| crystal | system | method | electronic density of states near the Fermi level (within about 0.2 eV) [states/eV per atom] | average Fermi velocity [10⁵ m/s] | orientationally averaged unscreened plasma frequency [eV] | unscreened plasma energy in the basal plane [eV] | unscreened plasma frequency along c [eV] | direction-averaged ρλ [10⁻¹⁶ Ω m²] |
|---|---|---|---|---|---|---|---|---|
| L1₁-ordered PtCu | at p = 3 GPa | DFT-PBEsol | 0.413 | 7.568 | 7.153 | 8.023 | 4.977 | 7.928 |